Formula	Symmetry	Case	Functional	Remark	Surface energy [J/m2]
(100) Sn3Se2Te surface	Immm, no. 71	6.5 Å thick film	GGA-PBEsol	doubtful: it includes the strain energy of another functional's geometry	0.58